Calculated properties

Calculations on BiRe2O6 in C2/c with r²SCAN+SOC (remark: The undoped crystal's own electrons and holes change the coefficient by 10 μV/K or more up to 10²¹ per cm³ at 300 K, up to 10²¹ at 600 K and up to 10²¹ at 900 K, and the second set's often at heavier doping and lower temperature too. Those values, of which some even have their sign reversed, hang on the overlap, and on giving electrons and holes the same relaxation time. r2SCAN can close a real gap. HSE06 gives these bands no gap) yield a Seebeck coefficient α (undoped, direction of maximum σ, T = 300 K) of -8 uV/K, a Seebeck coefficient α (undoped, direction of maximum σ, T = 600 K) of -7 uV/K and an intrinsic thermopower along the second most conductive direction at 900 K of -3 uV/K.